{"compound": "reaction Ru(CH3C(O)CHC(CH2)O)(acac)2* → Ru(acac)2* + CH3C(O)CHC(CH2)O* on Ru(0001) precovered with 15.7 Si per nm²", "system": "1.59 nm² cell, acac: acetylacetonate", "method": "rev-vdW-DF2", "remark": "this method puts whole depositions too far uphill; the search may have missed a lower arrangement of the layer", "ΔEr (each adsorbed species calculated separately) [eV]": -2.19}